Computed values

Te-S-As glass (45 at.% S and 5 at.% As, balance Te); r2SCAN+rVV10 (remark: a learned potential made the glass; this method failed its lab check; its conductivities tend to be low); thermal conductivity (Allen-Feldman, 600 K) 0.140 W/(m K)
silicon tantalum aluminum oxide glass (Ta/(Si+Ta+Al) = 0.45, Al/(Si+Ta+Al) = 0.06); DFT (r2SCAN) (remark: a learned potential made the glass); theoretical band gap E$_{g}$ including band-tail states 3.896 eV
SiLaON glass (31.2 at.% Si, 10.4 at.% La, 19.3 at.% O and 39.1 at.% N); r2SCAN+rVV10 (remark: a learned potential made the glass); harmonic vibrational heat capacity per unit mass at 100 K 0.169 J g⁻¹ K⁻¹; harmonic vibrational heat capacity per unit mass at 150 K 0.268 J g⁻¹ K⁻¹; harmonic vibrational heat capacity per unit mass at 200 K 0.354 J g⁻¹ K⁻¹; harmonic vibrational heat capacity per unit mass at 250 K 0.427 J g⁻¹ K⁻¹; harmonic vibrational heat capacity per unit mass at room temperature 0.487 J g⁻¹ K⁻¹; harmonic vibrational heat capacity per unit mass at 400 K 0.576 J g⁻¹ K⁻¹
Te-Ge-Se-P glass (30 at.% Ge, 17 at.% Se and 10 at.% P, balance Te); r2SCAN+rVV10 (remark: a learned potential made the glass; this method failed its lab check; its conductivities tend to be low); thermal conductivity (Allen-Feldman, 600 K) 0.138 W/(m K)